DFT results

HSE06 predicts that Be on Si's site next to Ge on Si's site in 4H-SiC [P63mc] (4H polytype, charge -1, spin 1/2, on the hexagonal site of Si and the hexagonal site of Si, about C1 symmetry, nucleus: C with 4 Si at 1.89 to 1.90 Å, 2.96 Å from the atom with the most spin) has a ¹³C hyperfine tensor eigenvalue with the smallest absolute value of 4.35 MHz, a principal ¹³C hyperfine coupling constant of intermediate magnitude of 4.51 MHz, a principal ¹³C hyperfine coupling constant of largest magnitude of 27.3 MHz and a core spin-polarisation contribution to the ¹³C Fermi contact term of -8.44 MHz.